With r²SCAN+rVV10, we obtain for tetragonal NbP(103) on top of monoclinic Al$_2$O$_3$(100) a shortest nearest-neighbor distance across the interface of 2.92 Å and a dipole-induced potential shift at the interface of 0.33 eV.